orthorhombic Al₄GaPSb₄ [Imm2]; DFT (PBEsol); calculated min. direct gap: 0.423 eV
monoclinic Ir₅Mo(100) [C2/m], film 12.2 angstroms in thickness; DFT (PBEsol); vacuum work function: 4.95 eV
tetragonal HfO₄Sn [P4̄2₁m]; r2SCAN meta-GGA; cell length a: 4.799 angstrom; c: 6.438 angstrom
trigonal C₂NbTa [P31m], neutral niobium on the tantalum site (3-fold site), cell size N_atoms = 36; rMS-RPBEl; near-Fermi-level density of states (DOS, window half-width ≈ 0.4 eV): 0.497 states/eV per atom
rhombohedral C₄MoTi₂Zr [R3m]; r2SCAN+D3(BJ); cell volume per atom: 10.7 Å³/atom
NbFe2In [Fm-3m], (110) surface, 6.4 Å film; DFT-LDA; vacuum work function: 4.64 eV
trigonal Hf₂Se₂Te₄Zr [P3m1], phosphorus substitutional on selenium (next to 3 Zr), 1 out of 8; rVV10; near-Fermi-level density of states (DOS, window half-width ≈ 0.4 eV): 0.235 states/eV per atom
monoclinic In₈S₃Se₃Te₂ [Cm]; HSE06+D3(BJ); calculated bandgap: 1.15 eV
trigonal FeIO₆Sr(112̄0) [P312], film 7.8 angstroms in thickness; DFT (PBEsol) (remark: not the ground state; doubtful: the cell isn't fully relaxed); magnetization M: 0.33 μB per atom
YScIrZn, (110) film, about 10 Å thick, with Hf for the outermost Sc; BEEF-vdW; near-Fermi-level density of states (DOS, window half-width ≈ 0.2 eV): 0.725 states/eV per atom
tetragonal FeGa₂Ru₃ [P4/mmm], osmium substitutional on iron, 1 out of 4; DFT (PBEsol); near-Fermi-level density of states (DOS, window half-width ≈ 0.4 eV): 0.789 states/eV per atom; spin polarization P close to the Fermi level: 1.53 %; net spin magnetization integrated over the cell: 1.342 μB; maximum local spin moment: 2.572 μB
Mg2Hf2Pt3 [R-3m]; rev-vdW-DF2; calculated bandgap: 0.00 eV
α-sodium tetrahydroaluminate(101), film 13.5 angstroms in thickness; r2SCAN meta-GGA; E_vac − E_CBM: 0.71 eV
orthorhombic copper germanium selenide, phosphorus substitutional on selenium (next to 3 Cu and 1 Ge), 1 out of 15; vdW-DF2; near-Fermi-level density of states (DOS, window half-width ≈ 0.4 eV): 0.248 states/eV per atom
cubic GePtRh(110) [F4̄3m], film 8.1 angstroms in thickness; r2SCAN meta-GGA; γ_surf: 1.68 J/m2
Na5H4F [C2/m], (100) surface, 9.7 Å film; r2SCAN+D3(BJ)-ATM; γ_surf: 0.91 J/m2
monoclinic Al₂Ga₂InSb₅(010) [Cm], film 4.4 angstroms in thickness; optPBE-vdW; IP: 5.09 eV
orthorhombic Co₃FeNi₆Pt₂ [Immm]; PET-OMat-S (machine-learned potential); isotropic aggregate V_S: 2.770 km s⁻¹; Debye temperature from elastic constants: 404.4 K
tetragonal Al₃CuNi₃Pt [P4mm]; DFT-LDA; near-Fermi-level density of states (DOS, window half-width ≈ 0.4 eV): 0.416 states/eV per atom
La2AuAl7 [P4mm], Ga substituting for Al (site 2 of 5), 1 in 28; r2SCAN meta-GGA; cell length a: 4.363 angstrom; c: 11.01 angstrom; average distance from the impurity site to the 5 nearest atoms: 2.601 angstrom; lattice volume change on a per-atom basis: -0.282 %
tetragonal Fe₈Ni [I4/mmm]; DFT (PBEsol); second-order elastic constant C13: 154.5 GPa; second-order elastic constant C33: 248.4 GPa; second-order elastic constant C44: 115.3 GPa; maximum local spin moment: 2.473 μB; ν (Hill average): 0.304; longitudinal wave velocity of the polycrystalline aggregate: 5.922 km s⁻¹
hexagonal Al₃CuMoNb [P6₃mc]; HSE06 hybrid DFT (remark: doubtful: it includes the strain energy of another functional's geometry); mixing energy relative to Nb₂CuAl₃ and Mo₂CuAl₃ in the P63/mmc structure: -19.76 meV/atom
gamma-N₃Nb₄; DFT-LDA; near-Fermi-level density of states (DOS, window half-width ≈ 0.4 eV): 0.406 states/eV per atom
rhombohedral GaPdSrZn [R3m], neutral missing palladium atom, cell size N_atoms = 32; r2SCAN+SOC; near-Fermi-level density of states (DOS, window half-width ≈ 0.4 eV): 0.457 states/eV per atom